DFT results

A Hᵢ-P_C pair in 4H-SiC (4H host, defect with charge 0 and Cs point-group symmetry) was studied in RPBE at r2SCAN's lattice, where its minimum H-Si bond distance at the defect site equals 1.556 angstrom.
A Hᵢ-Se_Si pair in Si-I (C3v-symmetric defect, net charge +1) was studied in PBEsol at r2SCAN's lattice, where its H-Si bond distance at the defect in the 64-site cell with one k-point equals 1.560 angstrom.
Within RPBE at r2SCAN's lattice, a Hᵢ-F_O pair in zircon-type HfSiO₄ (charge state 0, C1 symmetry) is found to have a H-Si bond distance at the defect in the 96-site cell with one k-point of 1.466 angstrom and a F-H bond distance at the defect in the 96-site cell with one k-point of 2.041 angstrom.
Within RPBE at r2SCAN's lattice, an Oᵢ-Hᵢ pair in zincblende SiGe (ordered phase of the alloy, net charge -1, Cs point symmetry) is found to have a H-Si bond distance at the defect in the 64-site cell with one k-point of 1.623 angstrom and an O-Si bond distance at the defect in the 64-site cell with one k-point of 1.656 angstrom.
Within PBEsol at r2SCAN's lattice, a Hᵢ-V_O pair in alpha-quartz SiO₂ (P3₂21, no. 154) (charge state -1, C1 symmetry) is found to have a length of the defect's H-Si bond of 1.543 angstrom.
Within PBEsol at r2SCAN's lattice, O on N's site next to interstitial H in Si2N2O (Cmc21) (charge 0, C1 symmetry) is found to have a length of the defect's H-Si bond of 1.478 angstrom and a mean separation of the defect's oxygen atom from 2 neighbouring silicon atoms of 1.643 angstrom.